HfSSe (P3m1, trigonal), -1.6% biaxial strain in the (0001) plane | rVV10 | lowest optical phonon at the zone centre (negative if imaginary): 18.88 cm⁻¹
LiHSe (Cc, monoclinic), +1.6% uniaxial strain along [001], other dimensions held | r2SCAN | lowest optical phonon at the zone centre (negative if imaginary): 78.90 cm⁻¹
AgNi2V (P4/mmm, tetragonal) | PBEsol | lowest optical phonon at the zone centre (negative if imaginary): 110.7 cm⁻¹
Ag2Lu2Sr3O5Se2 (I4/mmm, tetragonal), on the lattice of Sr3Sc2Ag2O5Se2 | PBEsol | lowest optical phonon at the zone centre (negative if imaginary): -78.82 cm⁻¹
Ga2Ag3Dy (P6/mmm, hexagonal) | MACE-MPA-0 (machine-learned potential) | lowest optical phonon at the zone centre (negative if imaginary): -27.81 cm⁻¹
Fe3Mn2 (Fmmm, orthorhombic), at 12 GPa | PBEsol | lowest optical phonon at the zone centre (negative if imaginary): -131.7 cm⁻¹
Li2TlI3 (P-4m2), at 4 GPa | AM05 | lowest optical phonon at the zone centre (negative if imaginary): 15.13 cm⁻¹ | mean electronic relative permittivity: 4.849 | long-wavelength refractive index (mean over directions): 2.202 | birefringence (extraordinary less ordinary index): -0.109
IrLiRb2Br6 (P-3m1, trigonal), -2.4% biaxial strain in the (11-20) plane | r2SCAN | lowest optical phonon at the zone centre (negative if imaginary): 25.05 cm⁻¹ | mean electronic relative permittivity: 3.394 | long-wavelength refractive index (mean over directions): 1.842
Pt4Ti3 (I4/mmm, tetragonal), -1.6% uniaxial strain along [100] | MEAM (force field) | lowest optical phonon at the zone centre (negative if imaginary): 83.13 cm⁻¹
PdLu (Cmcm, orthorhombic) | r2SCAN | lowest optical phonon at the zone centre (negative if imaginary): 84.46 cm⁻¹
NiNaO2 (P2_1/c, monoclinic) | r2SCAN | lowest optical phonon at the zone centre (negative if imaginary): 151.9 cm⁻¹
Cu2SiO3 (Cmc21) | HSE06+D3(BJ) | lowest optical phonon at the zone centre (negative if imaginary): 26.34 cm⁻¹
epsilon-SnCu3 (Pmmn, orthorhombic), -3.6% biaxial strain in the (010) plane, other dimensions held | MACE-MPA-0 (machine-learned potential) | lowest optical phonon at the zone centre (negative if imaginary): 104.2 cm⁻¹
TaLaCa2O6 (C2/m, monoclinic), +1.12% shear strain between [100] and [010] | r2SCAN | lowest optical phonon at the zone centre (negative if imaginary): -37.05 cm⁻¹ | mean electronic relative permittivity: 4.116 | long-wavelength refractive index (mean over directions): 2.029
Zn2Zr7HfMg2 (I4mm, tetragonal) | PBEsol | lowest optical phonon at the zone centre (negative if imaginary): 72.39 cm⁻¹
In5PAs4 (Imm2, orthorhombic) | r2SCAN | lowest optical phonon at the zone centre (negative if imaginary): 46.67 cm⁻¹ | mean lattice thermal conductivity at 300 K: 24.42 W/(m K) | mean lattice thermal conductivity at 300 K with a single isotope of each element: 24.46 W/(m K) [experimental value: InAs0.8P0.2 (alloy, F-43m): thermal conductivity 0.15 W/(cm K), or 15 W/(m K) (polycrystal, 300 K, melt-grown)]
CuKH2 (C2/m, monoclinic) | PBEsol | lowest optical phonon at the zone centre (negative if imaginary): 63.52 cm⁻¹
Na2GeN2 (I4/mmm, tetragonal) | PBEsol | lowest optical phonon at the zone centre (negative if imaginary): 96.69 cm⁻¹
TaZrC (R3m, rhombohedral), on the lattice of TiTaC | SevenNet-l3i5 (machine-learned potential) | lowest optical phonon at the zone centre (negative if imaginary): 153.7 cm⁻¹
AlInPAs (Pmm2, orthorhombic), +1.5% uniaxial strain along [001], other dimensions held | HSE06 | lowest optical phonon at the zone centre (negative if imaginary): 52.72 cm⁻¹
PtSrP2 (P2/m, monoclinic), on the lattice of SrPtAs2 | PBEsol | lowest optical phonon at the zone centre (negative if imaginary): 77.51 cm⁻¹
RuAuCaSi2 (I-4m2, tetragonal) | HISS | lowest optical phonon at the zone centre (negative if imaginary): 124.1 cm⁻¹
A15 SnMo3, -1% biaxial strain in the (001) plane | r2SCAN | lowest optical phonon at the zone centre (negative if imaginary): 105.0 cm⁻¹
Sn5S2Se2Te (R3m) | PBEsol | lowest optical phonon at the zone centre (negative if imaginary): 15.96 cm⁻¹